Calculated properties

Within r²SCAN+rVV10, the reaction SiH3(NiPr2) → SiH3* + NiPr2* (dissociative adsorption) on pristine W(110) surface (surface supercell of 1.13 nm²) is found to have a d(Si–N) at the TS (bond cleaved) of 2.54 Å and a lower limit of the transition-state imaginary frequency of 134 cm^-1.